formula  symmetry  system  theory  remark  result
tetragonal Li$_{2}$SrTiO$_{4}$  I-42m, No. 121  -  r2SCAN meta-GGA  -  low-frequency dielectric constant 10
rhombohedral AlB₂BiO₆  R3̄  -  HSE06 hybrid DFT  -  calculated band gap E$_{g}$ 5.6 eV
hexagonal Tl$_{2}$GeI$_{4}$  P-62m, No. 189  -  HSE06 hybrid DFT  -  calculated band gap E$_{g}$ 2.3 eV
Pd3Pt5P  Cmcm  no spin  r2SCAN meta-GGA  -  mean atomic volume 15 Å³/atom
HgAl2S4  I-4  -  r2SCAN+rVV10  -  low-frequency dielectric constant 10
monoclinic Ca$_{2}$PdTiO$_{6}$  P2$_{1}$/m, No. 11  gap: HSE06, wavelength: 589, thickness: 500  r2SCAN with independent particles and HSE06's gap  -  polarization-dependent absorption edge shift 0.09 eV; optical absorption coefficient α at 589 nm 0.40 per μm; theoretical maximum solar cell efficiency for a film 500 nm thick 16.7 %; electronic contribution to the relative permittivity at the independent-particle level 7.09
monoclinic WO$_{2}$Br$_{2}$  Cc, No. 9  -  derived from perturbation theory for the dielectric response (r2SCAN)  -  largest principal refractive index 2.35; largest principal value of Z*(W) 9.09 e
stibiotantalite (TaSbO$_{4}$)  -  -  r2SCAN+rVV10  -  E$_{f}$ -2.5 eV/atom
monoclinic BiCdO$_{2}$I  P2$_{1}$/m, No. 11  -  r2SCAN+D4  -  mean atomic volume 22 Å³/atom
tetragonal CaZn$_{4}$O$_{5}$  I-4, No. 82  -  r2SCAN meta-GGA  -  electron effective mass for density of states calculations 0.28 m_e; m*$_{e}$ along the lightest axis 0.29 m_e; maximum directional electron effective mass 0.30 m_e; CB to CB+1 separation ΔE at the CBM k-point 4.29 eV; hole density-of-states effective mass 4.65 m_e; effective hole mass m$_{h}$* along the direction of smallest mass 2.44 m_e
triclinic LiUO$_{2}$(BO$_{3}$)  P1, No. 1  -  DFT (PBEsol)  without LO-TO splitting  maximum zone-center phonon frequency (no LO-TO splitting) 1317 cm^-1
tetragonal I₄PdTl₂  P4/mmm  -  r2SCAN+rVV10  -  mean atomic volume 40 Å³/atom